Calculated properties

compound  symmetry  system  theory  remark  result
m-HfO2  -  La_Hf–Ta_Hf center, charge +1, spin 1/2, about C1 symmetry, nucleus: Ta with 7 O at 1.89 to 2.23 Å, part of the defect, 3.91 Å from the atom with the most spin  HSE06  -  site spin magnetisation (Voronoi-cell integration) 0.000 electrons
4H-SiC  P6_3mc, #186  Ga_Si–O_C center, 4H polytype, charge 0, spin 1/2, on the hexagonal site of Si and the quasi-cubic site of C, about C1 symmetry, nucleus: Si with 4 C at 1.88 to 1.89 Å, 2.9 Å from the atom with the most spin  r²SCAN on HSE06 geometries  -  site spin magnetisation (Voronoi-cell integration) 0.028 electrons
baddeleyite (ZrO2)  -  Hf_Zr–La_Zr center, charge 0, spin 1/2, about C1 symmetry, nucleus: Hf with 7 O at 2.02 to 2.50 Å, part of the defect, 2.04 Å from the atom with the most spin  HSE06  a lower, rearranged state exists  site spin magnetisation (Voronoi-cell integration) -0.015 electrons; site-projected net spin of s character (PAW sphere) -0.001 electrons; p-projected spin magnetization within the atom's PAW sphere -0.001 electrons; Nd↑ − Nd↓ in the atom's PAW sphere -0.014 electrons